Pt3AgCu8, film with its surfaces parallel to the (001) planes, t_film ≈ 13 Å, surface ∥ parent {111}_cubic, outermost Cu → Ni by HSE06 hybrid DFT (remark: doubtful: the cells may differ in a second way, such as a distortion that only some of them made, so their differences needn't come from the stated change) → N(E) within ~0.2 eV of EF 0.227 states/eV per atom
Sc6RuGe2 (#189), (10-10) surface, 12.5 Å thick film by DFT (PBEsol) → workfunction 3.09 eV
cubic SrTiO3 (#221), Si_Ti defect, 1 out of 8 by HSE03 → calculated largest Eg near the Fermi energy 3.042 eV, calculated HOMO-LUMO gap 3.042 eV [observed: undoped SrTiO3 (Pm-3m): band gap 3.2 eV (298 K)]
Li2CaI4 (#12), (1 1 0) surface, 13.0 Å thick film by r2SCAN meta-GGA → ionization potential 6.75 eV
Rh2NiAl (#225) by DFT (PBEsol) → calculated band gap 0.00 eV
KHSe3 (#2), neutral V_Se defect (4-fold site), cell size N_atoms = 30 by DFT (PBEsol) → mean outward displacement of first-shell atoms from the defect site -0.623 Å, largest displacement magnitude among host-lattice atoms 2.162 Å
Y3Ta6ON11 (#8), middle one of the dopant pairs by HISS (remark: doubtful: it includes the strain energy of another functional's geometry) → E_int of the pair (< 0 for attraction) 0.069 eV
Sn3Ge6Si14P (#1), dopants on nearby sites by r2SCAN meta-GGA → a 10.50 Å, unit-cell edge length b 10.48 Å, c-axis length 11.33 Å, shortest P···P pair distance d_min 2.614 Å
RbCl2F (#123) by WC → second-order elastic constant C11 31.75 GPa, second-order elastic constant C12 13.90 GPa, second-order elastic constant C13 6.33 GPa, second-order elastic constant C33 101.8 GPa, second-order elastic constant C44 0.04 GPa
SbNbSe4 (#12) by r²SCAN+D3(BJ) → a 13.54 Å, unit-cell edge length b 7.413 Å, c-axis length 6.569 Å, theoretical density 5.700 g/cm3, nearest-neighbor distance averaged over all atoms 2.609 Å, lattice parameter β (conventional cell) 110.4 deg
Ni2Cu3Al3 (#189) by MACE-MPA-0 (machine-learned potential) → wavenumber of the lowest-lying optical phonon at the Brillouin zone centre (negative if imaginary) 69.69 cm⁻¹
WSTe (#6) by r²SCAN+D3(BJ) → harmonic mean of the directional hole effective masses 1.317 m0